DFT results

Cd4Hg2S3Se3 in Pmm2, I substituting for Se (site 1 of 3), 1 in 6; LDA; substitution energy: 0.60 eV
Ag₂Te₂S in P-1, tellurium-site selenium (Se_Te) (next to 3 Ag and 1 Te), 1/12 substitution; MACE-MPA-0 (machine-learned potential); substitution energy: 0.02 eV
Ta₄Nb₂C₃ in P3m1, carbon-site nitrogen (N_C) (site 1 of 3), 1/12 substitution; MACE-MPA-0 (machine-learned potential); substitution energy: -0.34 eV
Y4AgSeS2 in P2/m, Cl substituting for S (site 2 of 2), 1 in 8; LDA (remark: doubtful: it includes the strain energy of another functional's geometry); substitution energy: 1.70 eV
L10 NbIr, niobium-site sodium (Na_Nb), 1/16 substitution; GGA-PBEsol; substitution energy: 3.08 eV
TaNb₂N₃ in P-3m1, niobium-site bismuth (Bi_Nb) (site 1 of 2), 1/16 substitution; r²SCAN; substitution energy: 7.03 eV
Ag₃VTe₄ in P-43m, tellurium-site selenium (Se_Te), 1/16 substitution; MS0 (remark: doubtful: it includes the strain energy of another functional's geometry); substitution energy: -0.26 eV
ZrCl2I2 in P2/c, S substituting for Cl, 1 in 12; r²SCAN+rVV10 (remark: doubtful: it includes the strain energy of another functional's geometry); substitution energy: 2.08 eV
NiAs-type aluminium phosphide in P6₃/mmc, aluminum-site tin (Sn_Al), 1/36 substitution; PET-MAD-S 1.6 (machine-learned potential); substitution energy: 1.59 eV
zeta′-Au₅Sn, gold-site gallium (Ga_Au) (next to 9 Au and 3 Sn), 1/20 substitution; PET-OMat-S (machine-learned potential); substitution energy: -0.02 eV
Sc₄Sb₂AsTe in P2/m, arsenic-site germanium (Ge_As), 1/4 substitution; GGA-PBEsol; substitution energy: 1.08 eV
V3Sn in P4/mmm, In substituting for Sn, 1 in 8; PET-MAD-S 1.6 (machine-learned potential); substitution energy: 0.39 eV
cubic inverse perovskite Ca₃SiO, silicon-site arsenic (As_Si), 1/7 substitution; GGA-PBEsol; substitution energy: -1.03 eV
VRh₂Ga in P4/mmm, rhodium-site gold (Au_Rh), 1/16 substitution; r²SCAN+SOC; substitution energy: 1.05 eV
Ba₂IrO₄ in I4/mmm, iridium-site indium (In_Ir), 1/5 substitution; GGA-PBEsol; substitution energy: -2.81 eV
ordered CuIn₀.₅Al₀.₅Se₂ in I-42m, indium-site cadmium (Cd_In), 1/4 substitution; r²SCAN; substitution energy: 0.31 eV